Calculated properties

r2SCAN run on ZnB2O4 [I-4], (211) surface finished: surface energy = 1.20 J/m2
PBEsol run on Os4AlSi3 [Im-3m], (3 2 1) surface plane finished: surface energy = 2.57 J/m2
r2SCAN+rVV10 run on KGaAl2SnP4 [P3m1], (0001) surface plane (remark: may be polar) finished: surface energy = 0.54 J/m2
r2SCAN+rVV10 run on nitryl fluoride [Cmcm], (0 1 0) surface plane finished: surface energy = 0.10 J/m2